Calculated properties

Calculations on BaCdOS (space group R3m) with DFT (PBE) yield an electron effective mass m* of 0.23 m_0. Calculations on a sheet of In2TeSe with DFT-LDA (remark: doubtful) yield an IP of 5.43 eV. Calculations on Ni₃PdGe₂Si₂ (space group Pm) (+0.75% biaxial strain in the (010) plane) with MACE-MPA-0 (machine-learned potential) yield a ΔE vs. the undeformed cell of 0.548 meV atom⁻¹ and an average of the two in-plane principal stresses (tension taken as positive) of 0.870 GPa. With DFT (PBE), we obtain for NiRu₅ (space group P6̄m2) a (ρλ)_c of 7.403 10⁻¹⁶ Ω m². With MACE-MPA-0 (machine-learned potential), we obtain for Al₂In₃As₄P (space group R3m) a volume per atom of 26.3 Å³/atom. With DFT (PBEsol), we obtain for VTiNb₂O₈ (space group Pmmm) a volume per atom of 10.9 Å³/atom. With DFT-LDA, we obtain for Nb₂SrBaO₆ (space group Fm3̄m) (+1.5% biaxial strain in the (001) plane) a density ρ of 6.363 g/cm^3, a mean nearest-neighbor separation of 2.181 Å, a shortest center-to-vertex distance in the Nb coordination polyhedron of 1.991 Å, a longest center-to-vertex distance in the Nb coordination polyhedron of 2.037 Å and an ε_⊥ (normal to the (001) plane) of -0.782 %. With PBE+D3, we obtain for rock-salt SiC (space group Fm-3m) a formation energy from the elements of 0.45 eV/atom. As measured, SiC (3C, F-43m) has a formation enthalpy of -62.7 kJ/mol (298 K). Calculations on Ti₂ZrSr₃O₉ (space group Cmmm) (-1.5% biaxial strain in the (001) plane) with r2SCAN meta-GGA yield an electron effective mass m* of 0.67 m_0. Calculations on Ni₂Hf₂GeSi (space group Pmn2₁) with MACE-MPA-0 (machine-learned potential) yield a lowest q = 0 optical phonon frequency ν_opt (minus sign if imaginary) of 76.92 cm^-1. Calculations on CuPt-ordered InGaP2 (space group R3m) (+1.5% biaxial strain in the (0001) plane) with DFT (PBEsol) yield a calculated E_g (direct) of 0.579 eV. Measurements on unstrained InGaP2 (R3m) find a band gap of 1.8 eV (spontaneously ordered sample, approximate value). With PBEsol+U, we obtain for LiCl (space group P63mc) a calculated E_g (direct) of 5.830 eV. Experimentally, LiCl (NaCl structure, Fm-3m) has a band gap of 9.4 eV.